First-principles data

We ran RPBE//r2SCAN+rVV10 on the etch step HF(g) → F (on 1 W) + H (on 1 O) (HF splitting its H-F bond, starting over W and O) on bare monoclinic WO3(001) (1.08 nm² cell) (remark: not checked against measurements; the product is barely a minimum) and found that its reaction energy from the separated reactants to the product is 0.13 eV.
We ran optB88-vdW//rev-vdW-DF2 on the dissociation of adsorbed CHCHCHCCH into adsorbed CHCHCH and CHC on the Al-terminated NiAl(100) surface (remark: not checked against measurements) and found that its reaction energy relative to isolated adsorbed species, without coadsorbate interactions is -0.16 eV.
When the dissociation of adsorbed CH3CNCH2 into adsorbed CH3CNCH and H on the Co/Si-terminated CoSi2(110) surface is calculated with rev-vdW-DF2 (remark: not checked against measurements), the reaction energy relative to isolated adsorbed species, without coadsorbate interactions is 0.36 eV.
We ran rev-vdW-DF2//r2SCAN+rVV10 on the etch step (*As)2(*AsF)GaF → the surface without it + GaF(g) (GaF leaving; once the site has reacted with 1 F2) on bare GaAs(110) (1.35 nm² cell) (remark: not checked against measurements; it's only for a move to another site) and found that its ΔE to the adsorbed products, before desorption is 1.09 eV.
We ran rev-vdW-DF2 on CH2C(CH)CH2* → CH2C(C)CH2* + H* on Al/Cu-terminated η2-CuAl(001) (axes b < c < a) (remark: not checked against measurements) and found that its reaction energy relative to isolated adsorbed species, without coadsorbate interactions is 0.63 eV.
We ran HSE06-D3(BJ)//r2SCAN+rVV10 with a ωB97M-V cluster correction on the reaction O-H* + ZrCp(NMe2)3 → O-Zr(NMe2)3* + CpH (first ligand exchange) on α-cristobalite SiO2(101) with a single-silanol surface concentration of 4.9 × 10¹⁴ cm⁻² (1.63 nm² cell) (remark: not checked against measurements; other bonds change too) and found that its reaction energy with reactants and products at infinite separation is -2.21 eV and its energy change on going from infinitely separated reactants to surface-bound products, before any desorb is -1.52 eV.
When the reaction ZrI* + H* → Zr* + HI* on Al-terminated D023-ZrAl3(110) is calculated with optB88-vdW//rev-vdW-DF2 (remark: this method puts whole depositions too far uphill), the reaction energy relative to isolated adsorbed species, without coadsorbate interactions is 2.56 eV.
When the surface reaction N2H4(ads) → 2 NH2(ads) on Ru(0001) with PF3 preadsorbed at a coverage of 2.9 nm⁻² (1.02 nm² cell) is calculated with optB88-vdW//rev-vdW-DF2 (remark: not checked against measurements), the reaction energy relative to isolated adsorbed species, without coadsorbate interactions is -1.51 eV.
When the reaction Mo(N(CH3)2)2* → Mo(CH3NCH2)(N(CH3)2)* + H* on Mo/Si-terminated tetragonal MoSi2(110) is calculated with rev-vdW-DF2 (remark: this method puts whole depositions too far uphill), the reaction energy relative to isolated adsorbed species, without coadsorbate interactions is 0.01 eV.
When the etch step (*Si)SiH3 + *Si-H → *Si-*Si + SiH4(g) (SiH4 leaving, with a neighbour's H; once the site has reacted with 2 H2) on Si(110), with one H on each top Si atom (1.25 nm² cell) is calculated with rev-vdW-DF2//r2SCAN+rVV10 (remark: r2SCAN+rVV10 missed its lab check on desorption; may include the relief of strain in an etched pit), the ΔE_r (final state: separated products) is 0.03 eV and the E_des of the gaseous product is 0.24 eV.
When the ligand transfer O* + TiF4 → O-TiF3* + F*, which hands F to a top Zr atom (originally bonded to 6 O) on clean (-111)-oriented slab of monoclinic ZrO2 (1.33 nm² cell) is calculated with rev-vdW-DF2//r2SCAN+rVV10 (remark: not checked against measurements; the ligand ends on another atom), the best-site reaction energy, ΔE_r, with the separated reactants as the zero of energy is -2.55 eV.
We ran RPBE//r2SCAN+rVV10 on the reaction CH3* + H* → CH4(g) (recombinative desorption) at two bonded surface atoms (Al-CH3 and As-H) on (110) surface of AlAs, otherwise clean (1.36 nm² cell) (remark: not checked against measurements) and found that its ΔE_rxn (to separated products) is -0.43 eV, its reaction energy with the products still adsorbed is -0.28 eV and its energy of desorption of the volatile reaction product is -0.14 eV.
When the surface reaction Rh(CH3)(CO)2* + H* ⟶ Rh(CO)2* + CH4* on the Rh(100) slab is calculated with rev-vdW-DF2 (remark: this method puts whole depositions too far uphill), the reaction energy relative to isolated adsorbed species, without coadsorbate interactions is -0.07 eV.
When the dissociation of adsorbed AlH(CH3)2 into adsorbed AlH(CH3) and CH3 on the Al-terminated Ni2Al3(10-11) surface is calculated with RPBE//rev-vdW-DF2 (remark: this method puts whole depositions too far uphill), the reaction energy relative to isolated adsorbed species, without coadsorbate interactions is -0.50 eV.
We ran r2SCAN+rVV10//rev-vdW-DF2 on the reaction Ta((CH3)3CN)(N(CH3)2)3(NH2)* → Ta((CH3)3CN)(N(CH3)2)2(NH2)* + N(CH3)2* on N-terminated ε-TaN(10-11) (remark: this method puts whole depositions too far uphill) and found that its reaction energy relative to isolated adsorbed species, without coadsorbate interactions is -2.04 eV.
When the reaction Ti(CH2)(CH3)Cp2* → Ti(CH3)Cp2* + CH2* on N/Ti-terminated TiN(100) is calculated with optB88-vdW//rev-vdW-DF2 (remark: this method puts whole depositions too far uphill), the reaction energy relative to isolated adsorbed species, without coadsorbate interactions is 0.23 eV.
When the surface reaction CH2CHCH* + O* ⟶ CH2CHC* + OH* on the Pt(111) slab is calculated with optB88-vdW//rev-vdW-DF2 (remark: not checked against measurements), the reaction energy relative to isolated adsorbed species, without coadsorbate interactions is -0.04 eV.
When the surface step Si3H8(ads) → SiH3SiH2(ads) + SiH3(ads) on Ni/Si-terminated NiSi(111) with a preadsorbed CH2CHCH2 coverage of 1.7 nm⁻² (1.16 nm² cell) is calculated with rev-vdW-DF2 (remark: not checked against measurements), the reaction energy relative to isolated adsorbed species, without coadsorbate interactions is -1.38 eV.
We ran r2SCAN+rVV10//rev-vdW-DF2 on CCH2CHCCCHCHC(a) → CCH2CHCC(a) + CHCHC(a) on the iridium (100) surface (remark: not checked against measurements) and found that its reaction energy relative to isolated adsorbed species, without coadsorbate interactions is 0.31 eV.
We ran RPBE//rev-vdW-DF2 on the reaction H2O* + I* → HI* + OH* on Mo(110) precovered with 6.2 I per nm² (1.12 nm² cell) (remark: not checked against measurements) and found that its reaction energy relative to isolated adsorbed species, without coadsorbate interactions is 1.13 eV.
We ran r2SCAN+rVV10//rev-vdW-DF2 on the reaction cyclo[CH(SiH3)CHCHCHCH]* → cyclo[CH(SiH2)CHCHCHCH]* + H* on Si-terminated ZrSi2(021) (axes c < a < b) (remark: not checked against measurements) and found that its reaction energy relative to isolated adsorbed species, without coadsorbate interactions is -0.87 eV.
When the reaction Ru(chd)(CO)2* → Ru(chd)(CO)* + CO* on Al/Ru-terminated RuAl(110) (chd: 1,3-cyclohexadiene) is calculated with rev-vdW-DF2 (remark: this method puts whole depositions too far uphill), the reaction energy relative to isolated adsorbed species, without coadsorbate interactions is -0.26 eV.
When the etch step (*N)2(*NH)SiF + HF(g) + H2O(g) → (*N)2SiF2···*NH2 + H2O(g) (HF adding across the Si-N back bond (to *NH), with H2O as the proton's relay; biaxially strained by -2%) on (0001) face of beta-Si3N4 carrying 6.0 NH2 and 6.0 NH groups per square nanometer (1.44 nm² cell) is calculated with HSE06-D3(BJ)//r2SCAN+rVV10 (remark: not checked against measurements; other bonds change too), the ΔE_rxn with reactants and products at infinite separation is 0.31 eV, the final-state energy relative to the separated reactants (products still adsorbed) is -0.12 eV and the E_des of the gaseous product is 0.44 eV.
We ran r2SCAN+rVV10//rev-vdW-DF2 on the reaction Hf(NH3)(Cp)* → Hf(NH3)* + (Cp)* on Hf/N-terminated HfN(100) (remark: this method puts whole depositions too far uphill) and found that its reaction energy relative to isolated adsorbed species, without coadsorbate interactions is 0.61 eV.
We ran rev-vdW-DF2 on the reaction CHC* → CH* + C* on Al/Cu-terminated θ-CuAl2(101) (remark: not checked against measurements; the surface itself rearranges) and found that its reaction energy relative to isolated adsorbed species, without coadsorbate interactions is 0.40 eV.
We ran r2SCAN+rVV10 on the etch step (*O)2Si(OH)2 + H2O(g) → (*O)Si(OH)3 + *OH (H2O breaking the Si-O back bond; once the site has reacted with 1 H2O) on a-Si2N2O slab carrying 1.7 NH2, 3.4 OH and 3.4 NH per nm² of surface (at the Si that starts bonded to O at 1.60, O at 1.63, O at 1.63 and O at 1.63 Å, whose 1.60 Å bond breaks, 1.18 nm² cell) (remark: not checked against measurements; its edge-sharing tetrahedra may be unusually reactive; one patch of a glass that a learned potential made; one site of one small amorphous model; the surface is metastable, as it has a lower form) and found that its reaction energy from separated reactants to product is -0.74 eV.
When the reaction O-H* + (O)2AlEt* → (O)3Al* + C2H6 (later ligand exchange; following O-H* + AlEt3 → O-AlEt2* + C2H6 and then O-H* + O-AlEt2* → (O)2AlEt* + C2H6; the grafted Al is bonded to two O and one OH of the surface) on OH-terminated α-Al2O3(0001) with a bridging-OH coverage of 15.3 per nm² (1.37 nm² cell) is calculated with r2SCAN+rVV10 (remark: not checked against measurements), the reaction energy including product desorption is -0.03 eV, the ΔE_rxn (adsorbed products, before desorption) is -0.27 eV and the desorption energy of the volatile product is 0.24 eV.
We ran r2SCAN+rVV10//rev-vdW-DF2 on the reaction MoP(PF3)2* → MoP(PF3)* + PF3* on Mo/N-terminated β-Mo2N(001) (remark: this method puts whole depositions too far uphill) and found that its reaction energy relative to isolated adsorbed species, without coadsorbate interactions is -0.07 eV.
When the reaction Ni(tmeda)Cl* → NiCl* + tmeda* on Ni(111) (tmeda: tetramethylethylenediamine) is calculated with rev-vdW-DF2 (remark: this method puts whole depositions too far uphill), the reaction energy relative to isolated adsorbed species, without coadsorbate interactions is 0.78 eV.
When the ligand transfer F* + CH3COOH → CH3COO* + HF, which hands CH3COO to a top Hf atom (originally bonded to 5 F and 3 O) on fluorine-terminated m-HfO2(-111) with a F surface density of 18.3 nm⁻² (1.31 nm² cell) is calculated with rev-vdW-DF2//r2SCAN+rVV10 (remark: not checked against measurements; other bonds change too; the ligand ends on another atom; the starting site has a lower form; the surface is metastable, as it has a lower form), the ΔE (separated reactants → separated products) is -0.49 eV.
We ran RPBE//rev-vdW-DF2 on the reaction cyclo[CH2CHCHCHCHCH]* → C6H6* + H* on Si/Ti-terminated C54-TiSi2(131) (axes a < b < c) (remark: not checked against measurements) and found that its reaction energy relative to isolated adsorbed species, without coadsorbate interactions is -0.44 eV.
When the etch step (*Ge)SiI3 + I(g) → *Ge• + SiI4(g) (I• breaking the last Si-Ge back bond, from the Si side) on Ge(111), with one H on each top Ge atom (1.25 nm² cell) is calculated with rev-vdW-DF2//r2SCAN+rVV10 (remark: not checked against measurements; its electronic state is in doubt; without the halogen atom's spin-orbit coupling), the ΔE (separated reactants → separated products) is -0.70 eV and the E(adsorbed products) − E(separated reactants) is -1.11 eV.